First-principles data

| Formula | Space group | Case | Functional | Remark | Result |
|---|---|---|---|---|---|
| MgCd2Se2S | Cmc21 | Pm(Cd) | r2SCAN+rVV10 with HSE06 band edges | 4f levels left out | transition level above valence band (+1/0) 2.43 eV; transition level below conduction band (+1/0) 0.04 eV |
| C6H4Cl2CuN2S | P21/m | (100) slab, 2 Cl termination above C4N2H2S | r2SCAN+rVV10 | - | surface energy 0.2 J/m2 |
| AgAuF4 | I4/mcm | (112) slab, F termination above 2 F, from the bulk band edges | r²SCAN | - | ionization energy 7.5 eV |
| TaPd2 | Immm | neutral V(Ta), tantalum chemical potential at its upper limit | r²SCAN | - | defect formation energy 2.7 eV |